Simulation summary

reaction Me-amd* + HI* → HMe-amd* + I* on Ir(111), HMe-amd: N,N'-dimethylacetamidine, Me-amd: N,N'-dimethylacetamidinate
functional: harmonic transition-state theory on r2SCAN+rVV10//rev-vdW-DF2
remark: the same calculation in rev-vdW-DF2 missed its lab check on barriers
log10 of the forward rate constant in s⁻¹ (200 °C, per site at unit coverages): 9.3
log10 of the forward rate constant in s⁻¹ (300 °C, per site at unit coverages): 9.7
log10 of the forward rate constant in s⁻¹ (400 °C, per site at unit coverages): 10.0
log10 of the backward rate constant in s⁻¹ (300 °C, per site at unit coverages): -2.7

reaction CCHC* → CHC* + C* on Ru(0001) precovered with 3.9 CN per nm², cell cross-section 1.02 nm^2
functional: harmonic transition-state theory on RPBE//rev-vdW-DF2
remark: the layer rearranges into a higher form than its reference, and a lower one may exist
log10 of the forward rate constant in s⁻¹ (200 °C): 1.0
log10 of the forward rate constant in s⁻¹ (300 °C): 3.2
log10 of the forward rate constant in s⁻¹ (400 °C): 4.8

the reaction CH3Br* → CH3* + Br* on Si-terminated Mo3Si(110)
functional: harmonic transition-state theory on r2SCAN+rVV10//rev-vdW-DF2
remark: the same calculation in rev-vdW-DF2 missed its lab check on barriers
log10 of the forward rate constant in s⁻¹ (200 °C): 2.0
log10 of the forward rate constant in s⁻¹ (300 °C): 4.0
log10 of the forward rate constant in s⁻¹ (400 °C): 5.4
log10 of the backward rate constant in s⁻¹ (300 °C, per site at unit coverages): -8.0
log10 of the reaction probability per collision from the gas (300 °C): -6.1

the reaction H2O* + Cl* → HCl* + OH* on Si-terminated MnP-type RhSi(011) (axes b < a < c)
functional: harmonic transition-state theory on RPBE//rev-vdW-DF2
remark: a lower minimum lies just before the saddle
log10 of the forward rate constant in s⁻¹ (200 °C, per site at unit coverages): 7.3
log10 of the forward rate constant in s⁻¹ (300 °C, per site at unit coverages): 8.1
log10 of the forward rate constant in s⁻¹ (400 °C, per site at unit coverages): 8.7